Calculated properties

Ba8IrSr6 (space group R-3), (0001) surface plane, 14.1-Å-thick slab by HSE06 => near-Fermi-level density of states (DOS, window half-width ≈ 0.2 eV) 0.959 states/eV per atom
Ni4P2Ta (space group P42/mnm), (001) surface plane, 3.5-Å-thick slab by GAM => near-Fermi-level density of states (DOS, window half-width ≈ 0.2 eV) 0.821 states/eV per atom
Ge3SiTiW (space group C2), (100) surface plane, 6.3-Å-thick slab by r²SCAN+SOC => near-Fermi-level density of states (DOS, window half-width ≈ 0.2 eV) 0.603 states/eV per atom
BiN2SnTi4 (space group P-6m2), (11-20) surface plane, 6.4-Å-thick slab by PBEsol => near-Fermi-level density of states (DOS, window half-width ≈ 0.2 eV) 0.672 states/eV per atom
CSi3Sn (space group R3m) by HSE06 => near-Fermi-level density of states (DOS, window half-width ≈ 0.2 eV) 0.097 states/eV per atom
O2Sc4Sn3Y2 (space group I4/mmm), (101) surface plane, 4.3-Å-thick slab by HISS => near-Fermi-level density of states (DOS, window half-width ≈ 0.2 eV) 0.837 states/eV per atom
LaMgPdSi2 (space group I-4m2), (100) surface plane, 12.5-Å-thick slab by optB88-vdW (remark: doubtful) => near-Fermi-level density of states (DOS, window half-width ≈ 0.2 eV) 0.350 states/eV per atom
AgCu2GaSc4 (space group R-3m), (10-10) surface plane, 5.4-Å-thick slab by r2SCAN => near-Fermi-level density of states (DOS, window half-width ≈ 0.2 eV) 0.779 states/eV per atom
S4SbV (space group P2/m), 2D form, 2-layer by r²SCAN+D3(BJ) (remark: doubtful) => near-Fermi-level density of states (DOS, window half-width ≈ 0.2 eV) 0.329 states/eV per atom
WRh (space group P4/mmm), (110) surface, 5.8 Å film by WC => near-Fermi-level density of states (DOS, window half-width ≈ 0.2 eV) 1.093 states/eV per atom
CoMn2V3 (space group P4/mmm), (110) surface plane, 4.0-Å-thick slab by r2SCAN (remark: doubtful) => near-Fermi-level density of states (DOS, window half-width ≈ 0.2 eV) 0.893 states/eV per atom, spin polarisation of the electronic states near the Fermi level -28.35 %, highest spin magnetic moment among all atomic sites 2.441 Bohr magnetons
PdAgF4 (space group C2/m), (100) surface, 10.7 Å film by PBEsol => near-Fermi-level density of states (DOS, window half-width ≈ 0.2 eV) 0.346 states/eV per atom
In2Pt5 (space group Cccm), (010) surface plane, 12.2-Å-thick slab by r2SCAN => near-Fermi-level density of states (DOS, window half-width ≈ 0.2 eV) 0.536 states/eV per atom
RuV2 (space group Cmcm), (001) surface plane, 10.5-Å-thick slab by PBEsol => near-Fermi-level density of states (DOS, window half-width ≈ 0.2 eV) 1.039 states/eV per atom
CoRhTiZn (space group F-43m) by r2SCAN => near-Fermi-level density of states (DOS, window half-width ≈ 0.2 eV) 0.163 states/eV per atom, mean Fermi speed 3.880 10⁵ m/s
PtSiY2 (space group P21/m), (001) surface plane, 7.3-Å-thick slab by r2SCAN (remark: doubtful) => near-Fermi-level density of states (DOS, window half-width ≈ 0.2 eV) 0.280 states/eV per atom
NbPd2Pt4 (space group C2/m), (110) surface plane, 10.7-Å-thick slab by HSE12 => near-Fermi-level density of states (DOS, window half-width ≈ 0.2 eV) 0.361 states/eV per atom
CoGeNiZn (space group F-43m), (110) surface plane, 6.0-Å-thick slab by PBEsol (remark: doubtful) => near-Fermi-level density of states (DOS, window half-width ≈ 0.2 eV) 0.622 states/eV per atom, spin polarisation of the electronic states near the Fermi level 1.90 %
Ti2Pd2Ag (space group P4/mbm), (100) surface, 14.8 Å film by optB88-vdW => near-Fermi-level density of states (DOS, window half-width ≈ 0.2 eV) 1.187 states/eV per atom
TaTi3 (space group Imm2), (100) surface plane, 8.4-Å-thick slab by r2SCAN => near-Fermi-level density of states (DOS, window half-width ≈ 0.2 eV) 1.292 states/eV per atom
AgPt, (10-11)-oriented slab, ~9 Å slab cut parallel to the {20-21} planes of the hexagonal parent structure by r2SCAN => near-Fermi-level density of states (DOS, window half-width ≈ 0.2 eV) 0.760 states/eV per atom
BaFe2Si2 (space group I4/mmm) by HSE12 => near-Fermi-level density of states (DOS, window half-width ≈ 0.2 eV) 0.331 states/eV per atom
C4NbZr4 (space group I4/m), (001) surface plane, 7.0-Å-thick slab by PBEsol => near-Fermi-level density of states (DOS, window half-width ≈ 0.2 eV) 0.402 states/eV per atom
AlC2RuZr4 (space group P-6m2), (11-20) surface plane, 8.1-Å-thick slab by MS1 => near-Fermi-level density of states (DOS, window half-width ≈ 0.2 eV) 0.623 states/eV per atom
AlAu6La2 (space group P-3m1), (11-20) surface plane, 6.3-Å-thick slab by WC => near-Fermi-level density of states (DOS, window half-width ≈ 0.2 eV) 0.490 states/eV per atom
AlMg2Rh2 (space group P4/mbm) by r²SCAN+rVV10 => near-Fermi-level density of states (DOS, window half-width ≈ 0.2 eV) 0.248 states/eV per atom
BiInO2 (space group R-3m), (10-10) surface plane, 8.7-Å-thick slab by HSE06 => near-Fermi-level density of states (DOS, window half-width ≈ 0.2 eV) 0.155 states/eV per atom
hcp Sn (space group P63/mmc), (0001) surface, 16.0 Å film by PBEsol => near-Fermi-level density of states (DOS, window half-width ≈ 0.2 eV) 0.610 states/eV per atom
iridium(VI) oxide (space group R-3c), (11-20) surface plane, 4.8-Å-thick slab by r²SCAN+D3(BJ)-ATM => near-Fermi-level density of states (DOS, window half-width ≈ 0.2 eV) 0.449 states/eV per atom
VHfTaC3 (space group I4mm), (110) surface, 8.8 Å film by HSE03 => near-Fermi-level density of states (DOS, window half-width ≈ 0.2 eV) 0.321 states/eV per atom
Ir7Rh3 (space group C2/m), (010) surface plane, 7.6-Å-thick slab by LDA => near-Fermi-level density of states (DOS, window half-width ≈ 0.2 eV) 1.587 states/eV per atom
MoTi (space group Pmmn), (001) surface plane, 8.9-Å-thick slab by r2SCAN => near-Fermi-level density of states (DOS, window half-width ≈ 0.2 eV) 1.516 states/eV per atom